Calculated properties

O vacancy near the interface of the (001) face of monoclinic HfO2 on amorphous SiO2, 3.5 Å into the amorphous SiO2 from interface 2, at a site bonded to 2 Si / HISS (remark: one site in one model; a metastable level in HSE06; includes a wider rearrangement of the stack; the same calculation in HSE06 missed its lab check) / transition level above valence band of monoclinic HfO2 (+2/+1): 3.48 eV